First-principles data

HSE12 gives tetragonal ordered Mg0.8Zn0.2Y(101) surface (space group P4/mmm, No. 123) (thickness t = 10.8 Å) a work function of 3.2 eV.

vdW-DF2 gives monoclinic Pt3AgCu8(001) surface (space group C2/m, No. 12) (thickness t = 6.4 Å) (remark: doubtful: the cells may differ in a second way, such as a distortion that only some of them made, so their differences needn't come from the stated change) a work function of 5.4 eV.

LDA gives monoclinic Ir2In5(001) surface (space group C2/c, No. 15) (thickness t = 7.6 Å) a work function of 4.3 eV.

HSE gives rhombohedral Pt2AgCu4(11-20) surface (space group R3m, No. 160) (thickness t = 4.0 Å) a work function of 4.7 eV.